crystal	symmetry	theory	calculated band gap [eV]
Li₇N₂H	R3̄m	HSE06	1.64
Cs₈Ga₂₇Sb₁₉	R3	r2SCAN+rVV10	0.72
Cu2InGaS4	I-42m	TASK	1.17
SF₄	P4̄2₁m	HSE06+D3	6.96
Rb₂CuVO₄	Pmn2₁	HSE06	4.46
PtSnSe	P2₁3	HSE06 with spin-orbit coupling	0.79
K₃LiSi₄	P2₁/c	HSE06	2.00
MgAs₂O₆	P3̄1m	HSE06	5.47